Mg2RuSn [P6_3/mmc], neutral antisite magnesium on the ruthenium sublattice, 32-atom host supercell
functional: PBEsol
remark: doubtful: the average over energy may be far from the value at the Fermi level itself, and can even change the other way
electronic density of states near the Fermi level (within about 0.4 eV): 0.532 states/eV per atom

Ru2NiCuAl2 [P4mm], neutral antisite nickel on the copper sublattice, 24-atom host supercell
functional: rVV10
electronic density of states near the Fermi level (within about 0.4 eV): 0.935 states/eV per atom

Cu2GeSTe2 [Cm]
functional: rMS-RPBEl
electronic density of states near the Fermi level (within about 0.4 eV): 0.295 states/eV per atom

L12 Ni3Ge [Pm-3m], antimony incorporated on the nickel sublattice, 16.7% Sb substitution
functional: TPSS
electronic density of states near the Fermi level (within about 0.4 eV): 0.663 states/eV per atom

AlB2-type YB2, niobium incorporated on the yttrium sublattice, substituted fraction x = 1/18
functional: vdW-DF-cx
electronic density of states near the Fermi level (within about 0.4 eV): 0.327 states/eV per atom

YPd5Si [P4/mmm], Ni substituting for Pd (12-fold site), 1 in 20
functional: r²SCAN
electronic density of states near the Fermi level (within about 0.4 eV): 0.177 states/eV per atom

CrIr2Zn [P4/mmm], neutral chromium monovacancy, 32-atom host supercell
functional: HSE03
electronic density of states near the Fermi level (within about 0.4 eV): 0.554 states/eV per atom

ScHf2B6 [P-31m], zirconium incorporated on the hafnium sublattice, substituted fraction x = 1/12
functional: HSE06
electronic density of states near the Fermi level (within about 0.4 eV): 0.139 states/eV per atom

Ca2LaCu4Si4 [Immm], neutral Cu vacancy (3-fold site), 33-atom cell
functional: PBEsol
electronic density of states near the Fermi level (within about 0.4 eV): 0.463 states/eV per atom

YbMgGe [Pnma], neutral ytterbium monovacancy, 24-atom host supercell
functional: HSE06
electronic density of states near the Fermi level (within about 0.4 eV): 0.408 states/eV per atom

La4Pt2Pd6Al7Ni [P-42m], dopants on mutually distant sites
functional: TM
electronic density of states near the Fermi level (within about 0.4 eV): 0.721 states/eV per atom

Co6BGe2 [P-62m], Si substituting for Ge, 1 in 6
functional: r²SCAN
electronic density of states near the Fermi level (within about 0.4 eV): 0.799 states/eV per atom
spin polarization ratio near the Fermi energy: -70.14 %
cell spin magnetic moment: 21.92 μB
highest spin magnetic moment among all atomic sites: 1.346 μB

Hf2Ge [I4/mcm], In substituting for Hf, 1 in 16
functional: HSE06
electronic density of states near the Fermi level (within about 0.4 eV): 0.352 states/eV per atom

Ta2Cr [I4/mmm]
functional: HSE06
electronic density of states near the Fermi level (within about 0.4 eV): 0.784 states/eV per atom

MnCo3Al4 [P4/mmm], neutral antisite manganese on the cobalt sublattice (site 1 of 2), 32-atom host supercell
functional: PBEsol
electronic density of states near the Fermi level (within about 0.4 eV): 0.546 states/eV per atom
spin polarization ratio near the Fermi energy: -26.71 %
cell spin magnetic moment: 8.022 μB
highest spin magnetic moment among all atomic sites: 2.018 μB

SrAgAl6 [P4/mmm], neutral strontium monovacancy, 32-atom host supercell
functional: rSCAN
electronic density of states near the Fermi level (within about 0.4 eV): 0.272 states/eV per atom